Computed values

PBE+D3 gives O2SnZn [P4mm, No. 99] a computed band gap of 1.51 eV.
GGA-PBEsol gives cubic tungsten trioxide ((110)-plane biaxial strain: -1%) a lowest optical phonon at the zone centre (negative if imaginary) of -266.6 cm⁻¹.
GGA-PBEsol predicts that FeGe2 (iron digermanide) [Fmmm, No. 69] ((001)-plane biaxial strain: +2%, cell clamped out of plane) (remark: doubtful) has an energy relative to the unstrained cell of 11.47 meV/atom.
GGA-PBE gives a 2D form of ordered PtSe0.25S1.75 a mean electron effective mass of 0.88 electron masses.
SCAN predicts that zeta′-Ag2Ga (remark: doubtful: it includes the strain energy of another functional's geometry) has a formation energy of -0.02 eV per atom.
PET-OMAD-S (machine-learned potential) gives ordered Y3Sc0.5In0.5N4 [C2/m, No. 12] a volume of 13.7 Å³ per atom.
SCAN gives MoReS2Se2 [P3m1, No. 156] a density of states at the Fermi level of 0.476 states/eV per atom.
GGA-PBE predicts that B3Co4 [C2/c, No. 15] ((100)-plane biaxial strain: +1.5%) has a lattice constant a of 6.227 Å, a lattice constant b of 4.978 Å, a lattice constant c of 7.770 Å, a density of 7.525 g/cm³, a mean distance to the nearest neighbour of 1.978 Å and a shortest distance from B to its first shell of neighbours of 1.878 Å.
r²SCAN+rVV10 gives CaCdLi4Si2 [R-3m, No. 166] a density of states within about 0.2 eV of the Fermi level of 0.182 states/eV per atom.
r²SCAN gives orthorhombic copper germanium selenide a density of states within about 0.2 eV of the Fermi level of 0.127 states/eV per atom.
HSE gives La2O2Te (lanthanum oxytelluride) [I4/mmm, No. 139] a computed smallest direct gap of 3.123 eV.
EAM (force field) predicts that CoFe2Ni [P4/mmm, No. 123] ((001)-plane biaxial strain: -1%) has an energy relative to the unstrained cell of 0.584 meV/atom and a mean in-plane stress, positive in tension of -0.811 GPa.
GGA-PBE gives Si3As4 [P63/m] a volume of 25.5 Å³ per atom.
SevenNet-0+D3(BJ) (machine-learned potential) gives TaNbN2 [Pc] a formation energy of -1.11 eV per atom.
GGA-PBE predicts that Ge2Ni3PtSi2 [Pm, No. 6] (at 6 gigapascals) has a longest distance from Pt to its first shell of neighbours of 2.863 Å and a change in volume of -3.632 %.
GGA-PBE predicts that SrIn2S4 [Cccm] (+4.5% shear strain between [010] and [100]) has a mean distance to the nearest neighbour of 2.565 Å, a shortest distance from S to its first shell of neighbours of 2.452 Å and a longest distance from S to its first shell of neighbours of 2.582 Å.
HSE gives ordered In0.75Ga0.25N [P3m1, No. 156] (uniaxial strain ε = +0.8% along [0001]) a computed smallest direct gap of 0.801 eV.
r²SCAN predicts that InPd2Sr2 [C2/c, No. 15] has a shortest distance from In to its first shell of neighbours of 2.759 Å and a longest distance from In to its first shell of neighbours of 2.779 Å.
MACE-MPA-0 (machine-learned potential) gives CuZn3O4 [Cm] (remark: without LO-TO splitting) a highest zone-center phonon frequency of 496 cm⁻¹.
r²SCAN predicts that a 2D form of GeTe (germanium telluride) (under an in-plane biaxial strain of +1%) has an energy relative to the unstrained cell of 1.240 meV/atom and a mean in-plane stress, positive in tension of 0.440 N/m.
GGA-PBEsol gives Cu6GaSn [Pmm2, No. 25] ((001)-plane biaxial strain: -0.8%) a lattice constant a of 4.206 Å, a lattice constant b of 5.297 Å, a lattice constant c of 4.618 Å, a density of 9.194 g/cm³, a mean distance to the nearest neighbour of 2.555 Å and a shortest distance from Sn to its first shell of neighbours of 2.648 Å.
GFN1-xTB (tight binding) predicts that ordered Ga1.5Al0.5O3 [R3, No. 146] ((0001)-plane biaxial strain: +3%) has a volume of 10.7 Å³ per atom.
GGA-PBEsol predicts that Rb2ThF6 [P-62m] (on the lattice of K2ThF6) has an elastic constant C33 of 151.3 GPa, an elastic constant C44 of 22.95 GPa, a Poisson's ratio (Hill average) of 0.345, a longitudinal speed of sound in a polycrystal of 4.130 km/s, a transverse speed of sound in a polycrystal of 2.007 km/s and an elastic Debye temperature of 268.1 K.
PET-OMAD-S (machine-learned potential) predicts that Br2CaCsI [P4/mmm, No. 123] has a lowest optical phonon at the zone centre (negative if imaginary) of -26.03 cm⁻¹.
GGA-PBE gives LiBeP [P4/nmm] (on the lattice of LiBeAs) a mean distance to the nearest neighbour of 2.428 Å and a mean distance from the P site to its 4 nearest neighbours of 2.279 Å.
PW91 predicts that ordered Hf0.5Zr0.25Ti0.25O2 [Cmm2, No. 35] (uniaxial strain ε = -3% along [100]) (remark: doubtful) has a mean electron effective mass of 1.63 electron masses.
PBE+D3(BJ) gives HfS10Sn4 [P-3m1, No. 164] a formation energy of -0.76 eV per atom.
r²SCAN+SOC gives Sr2TiSnO6 [Fm-3m] (on the lattice of Sr2ZrSnO6) a computed smallest direct gap of 3.166 eV.
GGA-PBEsol gives Co4Hf4Si7 [I4/mmm, No. 139] (+2% [001] uniaxial strain, lateral dimensions fixed) (remark: doubtful) an energy relative to the unstrained cell of 6.123 meV/atom.
HSE06@PBE gives ordered Ga0.5Al0.5N [R3m, No. 160] a computed band gap of 3.81 eV.
GGA-PBE predicts that HfZr3Se8 [C2/m] has a formation energy of -1.27 eV per atom.
GGA-PBE predicts that Al11Cu3Ni4 [Amm2, No. 38] has a formation energy of -0.32 eV per atom.